{"formula": "orthorhombic Mn₅Pt₆Cu", "sg": "Immm", "xc": "r2SCAN meta-GGA", "density of states at the Fermi level [per eV per atom]": 0.18}